Simulation summary

At the SevenNet-l3i5 (machine-learned potential) level, Ga3Zn in Pm-3m shows a lowest optical phonon frequency at Γ (imaginary shown as negative) of 44.04 cm⁻¹.
At the r2SCAN meta-GGA level, Sn2HfGeP4 in Cm (remark: doubtful) shows a directional harmonic mean hole mass ⟨1/m_h*⟩⁻¹ of 0.872 mₑ.
At the HSE06 hybrid DFT level, TaWCrN3 in P3m1 shows a largest single-site spin moment (m_max) of 2.126 μB.
At the PET-OMAD-S (machine-learned potential) level, Na4CdTl3 in P-4m2 shows a bulk elastic modulus of 23 GPa.
According to PET-OMat-S (machine-learned potential), Na2Mn2AsSb in P4mm (remark: doubtful: it relaxed to a cell whose proportions differ from the given one's by over 8%) has a volume per atom of 20.3 Å^3/atom.
At the DFT-LDA level, Al4SeS3 in P3m1 (at the lattice parameters of Ga4SeS3) shows a calculated E_g of 0.91 eV.
According to PBE0@PBE, scheelite hafnium germanate (P = 5 GPa) has a calculated E_g^dir of 7.296 eV.
At the PET-OMat-S (machine-learned potential) level, Re3P in I-42m shows a bulk elastic modulus of 273 GPa.
At the GFN1-xTB (tight binding) level, zinc blende silver(I) bromide shows a directional harmonic mean hole mass ⟨1/m_h*⟩⁻¹ of 1.138 mₑ. Experiment gives AgBr (Fm-3m) a hole mass of 0.79 m_e (single crystal, polaron mass; one of two values from band anisotropy, cyclotron resonance).
According to r2SCAN meta-GGA, CoNi3Ge2Si2 in Pm (biaxially strained by +2.4% in the (001) plane) has a N(E) within ~0.2 eV of E_F of 0.282 states/eV per atom.
According to DFT-LDA, MnGaGe in P4/nmm (biaxially strained by +1% in the (100) plane) has a N(E) within ~0.2 eV of E_F of 0.464 states/eV per atom, a spin polarisation near the Fermi level of 31.26 % and a largest single-site spin moment (m_max) of 2.527 μB. Experimentally, unstrained MnGaGe (Cu2Sb type, P4/nmm) has an ordered moment of 1.66 μB (for Mn, M(I) site).
According to DFT (PBEsol), ZrWMo in Imma (biaxially strained by -0.5% in the (001) plane) has a N(E) within ~0.2 eV of E_F of 0.501 states/eV per atom, an energy relative to the unstrained structure of 0.910 meV atom⁻¹ and an avg. in-plane stress (+ = tension) of -1.462 GPa.
At the HSEsol level, W3VSe8 in P3m1 shows a total magnetic moment per atom of 0.08 μB/atom.
According to PBE+U, Eu6Ag23P in Fm-3m has a largest single-site spin moment (m_max) of 6.740 μB.
According to rev-vdW-DF2, SiCN2H5BrCl2 in Pmm2 (P = 1 GPa) has a directional harmonic mean hole mass ⟨1/m_h*⟩⁻¹ of 0.206 mₑ.
According to DFT-LDA, Cs2InGaSe4 in I-42m has a volume per atom of 30.1 Å^3/atom.